Simulation summary

At the LAK on r2SCAN geometries level, an H atom (neighbours Ga at 1.66 Å (which has 5 O), Zn at 1.84 Å (4 O); nearest O at 2.49 and 2.52 Å) at interstitial H (charge -1; as H on metal; nearest metals Ga at 1.7 Å, Zn at 1.8 Å, Ga at 2.8 Å, Ga at 3.0 Å and Ga at 3.1 Å) in amorphous phase of In-Ga-Zn-O with 1:4:1 cation stoichiometry (remark: such values missed their lab check, which had only other elements; a learned potential made the glass; usually not the lowest form at this charge) shows a quadrupole coupling C_Q of ²H of 0.049 MHz and a field-gradient asymmetry η of 0.66.